Computed values

HISS gives an iridium-for-hafnium substitution (Ir$_{\mathrm{Hf}}$) in m-HfO$_2$ (spin-polarized, total moment 1 μB at charge state -2 and 0 μB at charge state -3) (remark: one charge is never the lowest (negative U); the host also self-traps holes; such values missed their lab check) a 0 K emission peak width (FWHM) for capture of a VBM hole by the -3 charge state of 0.46 eV.
DD-r²SCAN predicts that the vacancy-vacancy pair (Vac$_{\mathrm{O}}$–Vac$_{\mathrm{O}}$) in bixbyite In$_2$O$_3$ [No. 206] (total magnetization (μB): 1 for q = +3, 0 for q = +2, metastable minimum for q = +3) (remark: one charge is never the lowest (negative U); the pair isn't bound at some charges; such values missed their lab check) has a luminescence band width at 0 K for capture of an electron by the defect with charge +3 of 0.36 eV.
DFT (r2SCAN) gives Mn on Si's site in β-Si3N4 [P63/m] (net spin 3 μB at charge 0 and 4 μB at charge -1) (remark: such values missed their lab check) a luminescence band width at 0 K for capture of an electron by the defect with charge 0 of 0.58 eV.
HISS gives a silicon-for-nitrogen substitution (Si$_{\mathrm{N}}$) in GaN (total magnetization (μB): 1 for q = +4, 0 for q = +3, metastable minimum for q = +4) (remark: it has rearranged away from the named sites; one charge is never the lowest (negative U); the same atoms are lower as another defect; an unsure charge correction; such values missed their lab check) a luminescence band width at 0 K for capture of an electron by the defect with charge +4 of 0.41 eV.
hybrid DFT (HSE06) gives Ga on Si's site next to a vacancy of Si in diamond cubic Si [Fd-3m] (net spin 1 μB at charge 0 and 2 μB at charge -1) (remark: the spin is unsure; such values missed their lab check) a luminescence band width at 0 K for capture of an electron by the defect with charge 0 of 0.13 eV and a 0 K emission peak width (FWHM) for capture of a VBM hole by the -1 charge state of 0.09 eV.
DD-r²SCAN gives an iridium interstitial defect (Ir$_{\mathrm{i}}$) in GaAs (total magnetization (μB): 2 for q = +1, 1 for q = 0, metastable minimum for q = +1) (remark: the spin is unsure; such values missed their lab check) a luminescence band width at 0 K for capture of an electron by the defect with charge +1 of 0.08 eV.
hybrid DFT (HSE06) gives interstitial Ir in 4H-SiC [P63mc] (net spin 0 μB at charge +1 and 1 μB at charge 0) (remark: such values missed their lab check) a luminescence band width at 0 K for capture of an electron by the defect with charge +1 of 0.29 eV and a 0 K emission peak width (FWHM) for capture of a VBM hole by the 0 charge state of 0.34 eV.
HISS gives a tungsten-for-hafnium substitution (W$_{\mathrm{Hf}}$) in monoclinic ordered Hf$_{0.5}$Zr$_{0.5}$O$_2$ [No. 7] (spin-polarized, total moment 2 μB at charge state -2 and 1 μB at charge state -3) (remark: one charge is never the lowest (negative U); the host also self-traps holes; such values missed their lab check) a 0 K emission peak width (FWHM) for capture of a VBM hole by the -3 charge state of 0.42 eV.
HISS predicts that a gold-for-indium substitution (Au$_{\mathrm{In}}$) in InP (spin-polarized, total moment 3 μB at charge state +1 and 2 μB at charge state 0) (remark: the spin is unsure; such values missed their lab check) has a luminescence band width at 0 K for capture of an electron by the defect with charge +1 of 0.13 eV.
DFT (r2SCAN) predicts that a rhodium-for-gallium substitution (Rh$_{\mathrm{Ga}}$) in monoclinic InGaZnO$_4$ [No. 10] (cation-ordered cell, M = 0 μB at charge +2, M = 1 μB at charge +1) (remark: a lower electronic state was found; one charge would lose its carrier to a band; such values missed their lab check) has a luminescence band width at 0 K for capture of an electron by the defect with charge +2 of 0.48 eV.
DFT (r2SCAN) gives an aluminum vacancy defect (Vac$_{\mathrm{Al}}$) in alpha-Al$_2$O$_3$ (total magnetization (μB): 2 for q = +1, 3 for q = 0, metastable minimum for q = +1) (remark: may be a broken-symmetry spin state; the spin is unsure; such values missed their lab check) a luminescence band width at 0 K for capture of an electron by the defect with charge +1 of 0.55 eV.
DFT (r2SCAN) gives a tantalum-for-silicon substitution (Ta$_{\mathrm{Si}}$) in zinc blende Si$_{0.5}$Ge$_{0.5}$ (ordered alloy, total magnetic moment 0 μB for q = +1 and 1 μB for q = 0, metastable configuration for q = +1) (remark: one charge would lose its carrier to a band; such values missed their lab check) a luminescence band width at 0 K for capture of an electron by the defect with charge +1 of 0.06 eV.
DD-r²SCAN gives a nitrogen vacancy defect (Vac$_{\mathrm{N}}$) in sinoite (Si$_2$N$_2$O) (spin-polarized, total moment 0 μB at charge state -1 and 1 μB at charge state -2) (remark: such values missed their lab check) a 0 K emission peak width (FWHM) for capture of a VBM hole by the -2 charge state of 0.64 eV.
HISS gives a tungsten-for-zirconium substitution (W$_{\mathrm{Zr}}$) in m-ZrO$_2$ (spin-polarized, total moment 2 μB at charge state 0 and 3 μB at charge state -1) (remark: the host also self-traps holes; such values missed their lab check) a 0 K emission peak width (FWHM) for capture of a VBM hole by the -1 charge state of 0.50 eV.
HISS predicts that a gallium vacancy defect (Vac$_{\mathrm{Ga}}$) in β-Ga$_2$O$_3$ [No. 12] (Ga site, CN = 4 (O), d$_{avg}$ = 1.84 Å, M = 1 μB (q = 0), 2 μB (q = -1), metastable at q = 0) (remark: one charge is never the lowest (negative U); may be a broken-symmetry spin state; such values missed their lab check) has a luminescence band width at 0 K for capture of an electron by the defect with charge 0 of 0.65 eV.
DD-r²SCAN gives a nickel-for-aluminum substitution (Ni$_{\mathrm{Al}}$) in AlN (spin-polarized, total moment 3 μB at charge state 0 and 2 μB at charge state -1) (remark: such values missed their lab check) a luminescence band width at 0 K for capture of an electron by the defect with charge 0 of 0.60 eV and a 0 K emission peak width (FWHM) for capture of a VBM hole by the -1 charge state of 0.57 eV.
hybrid DFT (HSE06) predicts that interstitial Ag in α-quartz SiO2 [P3221] (net spin 1 μB at charge +2 and 0 μB at charge +1) (remark: such values missed their lab check) has a luminescence band width at 0 K for capture of an electron by the defect with charge +2 of 0.62 eV.